Calculated properties

When orthorhombic Ca<sub>2</sub>GaN (space group Cmcm, No. 63) is calculated with r²SCAN, the density is 3.36 g/cm³, the energy above competing phases is 54 meV/atom, the cohesive energy is 3.72 eV/atom and the states at Fermi level is 0.30 per eV per atom.